DFT results

Crystal	Space group	Case	Method	E_vac − E_VBM [eV]
NaAlSe2	C2/m, No. 12	(001) surface, 5.6 Å film	DFT-r2SCAN	6.40